Simulation summary

According to PBEsol, FeAuB8 [C2/m] (remark: doubtful) has a ⟨d⟩ from the Au site to its 12 NNs of 2.457 angstrom.
According to PBEsol, RhCoAu2 [C2/m] has a ⟨d⟩ from the Au site to its 12 NNs of 2.752 angstrom.
According to PBE, PdAu2Cu3Sn2 intermetallic [Pm] has a ⟨d⟩ from the Au site to its 12 NNs of 2.901 angstrom.